Simulation summary

Crystal; Space group; Case; Functional; Surface energy γ [J/m²]
TiW2Re(112) surface; Immm; -; r2SCAN; 3.24
BaSi4O9; P-6c2; (11-22) surface; r2SCAN; 1.18